r2SCAN+D4+SOC run on SiCl2F3I in Cmce, at 2 GPa finished: m_e* = 1.53 m0
r2SCAN+rVV10 run on PtTaSe4 in C2/m finished: E_form = -0.57 eV/atom